According to r2SCAN+rVV10, a free-standing (101) slab of polar orthorhombic (Pca21) ZrO2 with 8 cation layers (bulk polarization along c, 1×2 supercell, F⁻ bound to the positive termination and F in place of O on the negative one, 1 of each per 74 Å² cell) (remark: not checked against measurements) has an interlayer spacing between cation layers 1 and 2 (numbered from the positively polarized surface) of 1.365 Å, an interlayer spacing between cation layers 2 and 3 (numbered from the positively polarized surface) of 2.129 Å, an interlayer spacing between cation layers 3 and 4 (numbered from the positively polarized surface) of 1.699 Å, an interlayer spacing between cation layers 4 and 5 (numbered from the positively polarized surface) of 1.872 Å, an interlayer spacing between cation layers 5 and 6 (numbered from the positively polarized surface) of 1.822 Å and an interlayer spacing between cation layers 6 and 7 (numbered from the positively polarized surface) of 1.941 Å.

According to r2SCAN+rVV10, a free-standing (011) film of 5 cation layers cut from monoclinic (P21/c) Hf0.5Zr0.5O2 (Hf and Zr in alternate planes, bare) (remark: not checked against measurements) has an out-of-plane distance between metal-ion layers 1 and 2, numbered from the termination with the higher vacuum level of 2.050 Å, an out-of-plane distance between metal-ion layers 2 and 3, numbered from the termination with the higher vacuum level of 1.528 Å, an out-of-plane distance between metal-ion layers 3 and 4, numbered from the termination with the higher vacuum level of 2.254 Å and an out-of-plane distance between metal-ion layers 4 and 5, numbered from the termination with the higher vacuum level of 1.288 Å.